Computed values

Calculations on a (001)-oriented film of AgHf (~13 Å thick, outermost Hf replaced by Ta) with LDA yield a WF of 4.74 eV. Calculations on NaIBr3(001) (#2) (16.1 Å slab) with GGA-PBEsol yield an EA of 4.86 eV. With HSE06, we obtain for a neutral scandium antisite on the calcium site in ScCaSb (#129) (24-atom simulation cell) a DOS within ~0.4 eV of EF of 0.543 states/eV per atom. With r²SCAN, we obtain for lead on the bismuth site in BiYO3 (#15) (1-in-8 replacement) a ΔE_sub of 1.35 eV. With HSE06, we obtain for CuLaS2(11-20) (#156) (8.1 Å slab) a theoretical smallest valence-to-conduction band gap at the same k-point of 2.938 eV. Calculations on Nb substituting for Ta (15-fold site) in Ta4Cr3 (Cmmm) (1 in 16) with r²SCAN yield a unit-cell edge length a of 4.866 Å, a cell length b of 8.427 Å, a unit-cell parameter c of 5.241 Å, an average nearest-neighbor distance at the 15-coordinate dopant site of 2.993 Å and a change in average atomic volume of 0.074 %. With GGA-PBEsol, we obtain for Mg3Y3Cu2Ga (P-62m) a formation energy from the elements of -0.27 eV atom⁻¹. With r²SCAN, we obtain for In6Ga4As3P3Sb4 (C222) a mass density of 5.304 g cm⁻³, an average nearest-neighbour interatomic distance of 2.558 Å, a unit-cell edge length a of 6.046 Å, a cell length b of 30.35 Å, a unit-cell parameter c of 6.048 Å and an average nearest-neighbor distance around As (CN = 4) of 2.616 Å.